Computed values

GGA-PBEsol run on BaLaZn4 (P6/mmm), Ba-site Ca, 11.1% Ca doping finished: DOS within ~0.4 eV of EF = 0.741 states/eV per atom
HSE06 run on SrPtSb (P-6m2), (11-20) surface plane, t_film = 11.3 Å finished: calculated electronic band gap = 0.00 eV
HSE06 run on SnTiO3 (P21/m), (010) surface plane, t_film = 3.7 Å finished: E_vac − E_VBM = 6.59 eV
r2SCAN+rVV10 run on MoCoPt14 (P4/mmm), neutral Pt vacancy (site 3 of 5), 32-atom cell (remark: doubtful) finished: total spin magnetic moment of the cell = 8.899 μ_B
optB86b-vdW run on MgPt3 (Cmmm), Li substituting for Mg, 1 in 8 (remark: doubtful: it includes the strain energy of another functional's geometry) finished: energy of substitution = 0.50 eV
r²SCAN run on ordered BaPdSe1.5S0.5 (Pm) finished: polycrystalline shear modulus in the Voigt-Reuss-Hill approximation = 17.33 GPa, VRH-averaged elastic modulus E = 45.43 GPa, mixing energy relative to BaPdS2 and BaPdSe2 in the Cmcm structure = 5.151 meV/atom, Voigt-Reuss-Hill Poisson ratio ν_VRH = 0.311, longitudinal wave speed cL in a polycrystal = 3.355 km/s, aggregate shear-wave velocity VS = 1.758 km/s
HSE06 run on ordered PdIn0.5Ga0.5 (P4/mmm), (110) surface plane, t_film = 8.7 Å (remark: doubtful: it includes the strain energy of another functional's geometry) finished: γ_surf = 0.91 J/m²
GGA-PBEsol run on Pb2SnS3 (Pmmn), (001) surface plane, t_film = 11.8 Å finished: average nearest-neighbor distance = 2.686 Å, separation of the film's two opposite outermost atomic planes = 8.749 Å, shortest nearest-neighbor distance = 2.598 Å
MACE-MPA-0 (machine-learned potential) run on V4Pd5 (I4/mmm) finished: lowest zone-center optical phonon frequency (negative if imaginary) = 59.28 cm^-1
GGA-PBEsol run on Ir4CuAl5 (P4/mmm), (101) surface plane, t_film = 8.8 Å finished: γ_surf = 2.91 J/m²
GGA-PBEsol run on CrTaC2 (P4/mmm), (110) surface plane, t_film = 4.3 Å (remark: doubtful) finished: spin polarisation of the electronic states near the Fermi level = 8.57 %, largest local spin magnetic moment μ_spin = 0.383 μ_B
r²SCAN run on Nb2VN3 (R32), neutral Nb-on-vanadium antisite, 24-atom supercell finished: average outward displacement of the defect's nearest neighbors = 0.030 Å, maximum host-atom displacement = 0.031 Å
optB88-vdW run on Ga5N3Se3 (Pmm2) finished: DOS within ~0.4 eV of EF = 0.070 states/eV per atom
r2SCAN+rVV10 run on CoPtNi3Al3 (Pm), neutral Al-on-Ni antisite (site 2 of 3), 24-atom supercell, referenced to the pure elements finished: E_f = 0.15 eV
r²SCAN run on Sr2NiCuSb2 (P-6m2), Ni-site Al, 1/4 substitution (remark: doubtful) finished: DOS within ~0.4 eV of EF = 0.312 states/eV per atom
r2SCAN+rVV10 run on Co7Ni2Cu (P3m1), Ni-site Pd (site 2 of 2), 12.5% Pd doping finished: DOS within ~0.4 eV of EF = 0.710 states/eV per atom, spin polarisation of the electronic states near the Fermi level = -64.04 %, total spin magnetic moment of the cell = 55.66 μ_B, largest local spin magnetic moment μ_spin = 1.920 μ_B